{"formula": "lithium aluminide (LiAl)", "sg": "Fd-3m, No. 227", "case": "Li vacancy adjacent to a C interstitial defect, in a hole beside the vacant site", "xc": "LAK + defect scattering theory", "remark": "not checked against measurements; may depend on the cell's size", "residual resistivity per atomic percent in the dilute limit [μΩ cm per at.%]": 301}
{"formula": "Al3Ni5", "sg": "Cmmm, No. 65", "case": "Ni vacancy adjacent to a N interstitial defect, V_Ni(4e), a shorter than b", "xc": "r²SCAN + defect scattering theory", "remark": "not checked against measurements", "direction-averaged residual resistivity per atomic percent in the dilute limit [μΩ cm per at.%]": 39.3, "a-axis residual resistivity per atomic percent in the dilute limit [μΩ cm per at.%]": 28.4, "b-axis residual resistivity per atomic percent in the dilute limit [μΩ cm per at.%]": 60.6, "specific residual resistivity along the c axis (dilute limit) [μΩ cm per at.%]": 28.8}
{"formula": "zirconium trialuminide (Al3Zr)", "sg": "I4/mmm, No. 139", "case": "Al vacancy adjacent to an O interstitial defect, Al vacancy at the 4e site, D0_23 structure", "xc": "r²SCAN + defect scattering theory", "remark": "not checked against measurements", "direction-averaged residual resistivity per atomic percent in the dilute limit [μΩ cm per at.%]": 52.5, "a-axis residual resistivity per atomic percent in the dilute limit [μΩ cm per at.%]": 41.5, "specific residual resistivity along the c axis (dilute limit) [μΩ cm per at.%]": 74.4}
{"formula": "vanadium trialuminide (Al3V)", "sg": "I4/mmm, No. 139", "case": "Al vacancy adjacent to an O interstitial defect, D0_22 phase, vacant Al 4d site", "xc": "r²SCAN + defect scattering theory", "remark": "not checked against measurements; only the initial slope, as a whole at.% may add far less; may not be converged with the cell's size; it's magnetic in only some functionals", "direction-averaged residual resistivity per atomic percent in the dilute limit [μΩ cm per at.%]": 400, "a-axis residual resistivity per atomic percent in the dilute limit [μΩ cm per at.%]": 472, "specific residual resistivity along the c axis (dilute limit) [μΩ cm per at.%]": 256}
{"formula": "Al3Lu", "sg": "Pm-3m, No. 221", "case": "Lu vacancy adjacent to a N interstitial defect", "xc": "PBEsol + defect scattering theory", "remark": "not checked against measurements", "residual resistivity per atomic percent in the dilute limit [μΩ cm per at.%]": 22.7}
{"formula": "Al3Hf", "sg": "I4/mmm, No. 139", "case": "Hf vacancy adjacent to a C interstitial defect, D0_22 structure", "xc": "PBEsol + defect scattering theory", "remark": "not checked against measurements; probably only metastable against splitting into two defects", "direction-averaged residual resistivity per atomic percent in the dilute limit [μΩ cm per at.%]": 32.5}